Computed values

- ordered Ga0.5Al0.5P0.25Sb0.75 (P3m1, trigonal): PET-MAD-S 1.6 (machine-learned potential) (remark: without LO-TO splitting) highest optical phonon frequency at Γ 408 cm^-1
- PdAgZn2 (Fm-3m): hybrid DFT (HSE06) (remark: without LO-TO splitting) highest optical phonon frequency at Γ 168 cm^-1